Computed values

We ran LAK on r2SCAN geometries on an O atom (bonded to 1 In and 3 Zn; 3.53 Å from the defect) at interstitial H (charge -1; as a hydroxyl; nearest metals In at 2.4 Å, In at 2.5 Å, Zn at 2.6 Å, Zn at 2.8 Å and In at 3.0 Å) in amorphous In-Zn oxide (In:Zn = 1:3) (remark: such values missed their lab check; a learned potential made the glass; it may ionize in a larger cell; metals trap two of the electrons, and in HSE06 such forms are almost never as stable as charge +1) and found that its ¹⁷O quadrupole coupling constant (C_Q) is -1.91 MHz.
We ran HSE06 on r2SCAN geometries on an O atom (bonded to 4 Zn at 1.87 to 2.11 Å) in amorphous Ga-Zn oxide (Ga:Zn = 1:2) (defect-free, quenched sample 4) (remark: such values missed their lab check; a learned potential made the glass) and found that its ¹⁷O quadrupole coupling constant (C_Q) is 2.71 MHz.
When an O atom (bonded to 3 In; 3.53 Å from the defect) at an O vacancy holding one H (charge +1; as H on metal; the missing O was bonded to 2 In and 2 Zn; nearest metals Zn at 1.5 Å, In at 2.2 Å, In at 2.3 Å, Zn at 2.3 Å and Zn at 3.4 Å) in amorphous In-Ga-Zn oxide (In:Ga:Zn = 3:1:1) is calculated with LAK on r2SCAN geometries (remark: such values missed their lab check; a learned potential made the glass), the ¹⁷O quadrupole coupling constant (C_Q) is 4.62 MHz.
We ran r2SCAN meta-GGA on an O atom (bonded to 4 Zn; 3.93 Å from the defect) at interstitial H (charge -1; as a hydroxyl; nearest metals Zn at 2.5 Å, Zn at 2.6 Å, Zn at 2.6 Å, Zn at 2.7 Å and In at 2.7 Å) in amorphous In-Zn oxide (In:Zn = 1:5) (remark: such values missed their lab check; a learned potential made the glass; it may ionize in a larger cell; metals trap two of the electrons, and in HSE06 such forms are almost never as stable as charge +1; includes a lasting rearrangement of the glass; the sign means little, as η is near 1) and found that its ¹⁷O quadrupole coupling constant (C_Q) is 2.96 MHz and its EFG asymmetry parameter η is 0.93.
We ran LAK on r2SCAN geometries on an O atom (bonded to 2 In, 1 Ga and 1 Zn; 3.18 Å from the defect) at an O vacancy holding one H (charge +1; as H on metal; the missing O was bonded to 1 In, 2 Ga and 1 Zn; nearest metals Ga at 1.9 Å, In at 2.4 Å, Zn at 2.5 Å, Ga at 2.6 Å and Ga at 3.5 Å) in amorphous phase of In-Ga-Zn-O with 3:2:1 cation stoichiometry (remark: such values missed their lab check; a learned potential made the glass) and found that its ¹⁷O quadrupole coupling constant (C_Q) is 2.45 MHz.
When an O atom (bonded to 3 In and 1 Zn at 2.06 to 2.21 Å) in amorphous In-Zn oxide (In:Zn = 5:1) (defect-free, quenched sample 5) is calculated with HSE06 on r2SCAN geometries (remark: such values missed their lab check; a learned potential made the glass), the ¹⁷O quadrupole coupling constant (C_Q) is 2.96 MHz.
We ran r2SCAN meta-GGA on an O atom (bonded to 1 In and 2 Ga at 1.85 to 2.13 Å) (the 3rd highest in coupling of 3 such) in amorphous In-Ga oxide (In:Ga = 1:2) (defect-free, quenched sample 8) (remark: such values missed their lab check; a learned potential made the glass; the sign means little, as η is near 1) and found that its ¹⁷O quadrupole coupling constant (C_Q) is 4.66 MHz and its EFG asymmetry parameter η is 0.90.
When an O atom (bonded to 1 In and 4 Zn; 3.18 Å from the defect) at an O vacancy (charge +2; the missing O was bonded to 2 In and 2 Zn; nearest metals In at 2.2 Å, Zn at 2.2 Å, In at 2.3 Å, Zn at 2.8 Å and Zn at 3.4 Å) in amorphous In-Zn-O with In:Zn = 1:2 is calculated with LAK on r2SCAN geometries (remark: such values missed their lab check; a learned potential made the glass), the ¹⁷O quadrupole coupling constant (C_Q) is -1.69 MHz.
When an O atom (bonded to 3 In and 1 Zn; to 2 In and 1 Zn without the defect; 3.21 Å from the defect) at an O vacancy (charge +2; the missing O was bonded to 2 In and 2 Zn; nearest metals In at 1.8 Å, Zn at 2.0 Å, Zn at 2.3 Å, In at 3.0 Å and Ga at 3.3 Å) in amorphous phase of In-Ga-Zn-O with 2:3:1 cation stoichiometry is calculated with r2SCAN meta-GGA (remark: such values missed their lab check; a learned potential made the glass), the ¹⁷O quadrupole coupling constant (C_Q) is 1.65 MHz and the EFG asymmetry parameter η is 0.62.
We ran r2SCAN meta-GGA on an O atom (bonded to 3 In and 1 Zn; 3.08 Å from the defect) at an O vacancy (charge +2; the missing O was bonded to 4 In; nearest metals In at 2.3 Å, In at 2.4 Å, In at 2.4 Å, Zn at 2.8 Å and In at 3.3 Å) in amorphous In-Ga-Zn oxide (In:Ga:Zn = 1:1:2) (remark: such values missed their lab check; a learned potential made the glass; includes a lasting rearrangement of the glass) and found that its ¹⁷O quadrupole coupling constant (C_Q) is 2.81 MHz and its EFG asymmetry parameter η is 0.41.
When an O atom (bonded to 2 In and 2 Ga; 2.62 Å from the defect) at interstitial H (charge -1; as H on metal; nearest metals Zn at 1.6 Å, In at 1.9 Å, Ga at 2.8 Å, In at 2.9 Å and Ga at 3.0 Å) in amorphous phase of In-Ga-Zn-O with 4:1:1 cation stoichiometry is calculated with r2SCAN meta-GGA (remark: such values missed their lab check; a learned potential made the glass; usually not the lowest form at this charge; includes a lasting rearrangement of the glass; the sign means little, as η is near 1), the ¹⁷O quadrupole coupling constant (C_Q) is -3.72 MHz and the EFG asymmetry parameter η is 0.91.
When an O atom (bonded to 3 Ga; 2.72 Å from the defect) at an O vacancy (charge 0; the missing O was bonded to 2 Ga; nearest metals Ga at 1.4 Å, Ga at 1.6 Å, Ga at 2.7 Å, Ga at 3.6 Å and Ga at 3.6 Å) in amorphous Ga2O3 (a-Ga2O3) is calculated with LAK on r2SCAN geometries (remark: such values missed their lab check; a learned potential made the glass), the ¹⁷O quadrupole coupling constant (C_Q) is 3.76 MHz.